At the ωB97M-V with measured sublimation enthalpies and rev-vdW-DF2's formation energy of the solid level, the reaction 3 Rh(acac)3(g) + 4 SiH3CH3(g) → Rh3Si4(s) + 9 CH3CCH(g) + 35/4 CH2CO(g) + 9/2 CO(g) + 12 H2(g) + 19/4 H2O(g) (acac: acetylacetonate) (remark: this method missed its lab check) shows an enthalpy of reaction at 298 K of 26.19 eV.